sX-LDA gives hexagonal cadmium telluride (uniaxial strain ∥ [0001]: -0.5%) a frequency of the lowest Γ-point optical mode (negative values denote imaginary frequencies) of 28.90 cm⁻¹.
SCAN gives Ti2MoAl5 (Pmmm) an electronic DOS in a window of about ±0.2 eV centered on the Fermi energy of 0.575 states/eV per atom.
r2SCAN meta-GGA gives K2PbSnBi2 (P3m1) a ρ_calc of 5.774 g/cm³, a mean nearest-neighbour distance of 3.226 angstrom, a cell parameter a of 4.596 angstrom, a c-axis length of 12.92 angstrom and an avg. NN distance at the Bi site (3 neighbors) of 3.039 angstrom.
HSE06+BSE gives monoclinic AlGa2YN4 (Pm, No. 6) a refractive index at λ = 589 nm from the Bethe–Salpeter equation of 2.537.